Calculated properties

formula	symmetry	system	theory	result
ordered Cs₀.₅Na₀.₅Br	P4/nmm	biaxially strained by +0.75% in the (001) plane	HSE06	calculated direct band gap 5.213 eV; energy relative to the unstrained structure 0.350 meV/atom; mean in-plane stress σ_∥ (positive = tensile) 0.233 GPa
GaB4As3PSb	P1	at 3 GPa	BLYP+D3(BJ)	calculated direct band gap 1.982 eV